[HSE06] alpha-quartz SiO2 (P3221), P on Si's site next to Sn on Si's site, in its lowest form at each charge (remark: the supercell may bias an open shell's anisotropy; not checked against measurements): minimum principal component of the elastic dipole tensor for q = 0 (positive = expansive) = -1.6 eV, intermediate eigenvalue of the elastic dipole tensor in charge state 0 (positive for lattice expansion) = 3.0 eV, highest principal component of the elastic dipole tensor, P_max (charge state 0, positive for expansion of the host) = 8.9 eV